With GGA-PBEsol, we obtain for a (001)-oriented surface of monoclinic InAg<sub>2</sub>Au<sub>6</sub> (space group C2/m) (8.2 Å thick) a specific surface energy of 1.29 J m-2.
Calculations on neutral antisite Fe on the Pt sublattice (FePt) in orthorhombic Ni<sub>7</sub>Pt<sub>2</sub>FeMn<sub>2</sub> (space group Cmmm) (24-site supercell, all Δμ = 0 relative to the elemental phases) with PET-OMat-S (machine-learned potential) yield an E<sub>f</sub> of 0.80 eV.
With r²SCAN, we obtain for monoclinic Sn<sub>4</sub>Hg<sub>4</sub>Ag<sub>8</sub>S<sub>11</sub>ClSe<sub>4</sub> (space group Cm) a cell parameter a of 14.68 Å, a cell length b of 16.43 Å and a c of 8.468 Å.
Calculations on a (100)-oriented surface of orthorhombic Al<sub>3</sub>Pt (space group Pnma) (10.2 Å thick) with GGA-PBEsol yield an average nearest-neighbor distance ⟨d<sub>NN</sub>⟩ of 2.498 Å, a height difference between the highest and lowest nuclei in the film of 8.630 Å and a shortest nearest-neighbor distance of 2.470 Å.